Computed values

[r²SCAN] β-gallium sesquioxide (C2/m), gallium-site lead (Pb_Ga), charge -1, on the Ga site with 6 O at 1.94 to 2.07 Å, atom: Pb with 6 O at 2.28 to 2.47 Å, part of the defect: net Bader charge on Pb in the ground state = 1.41 e